Computed values

When WSe3 [Imma, No. 74] is calculated with GGA-PBEsol, the theoretical bandgap energy is 0.0 eV.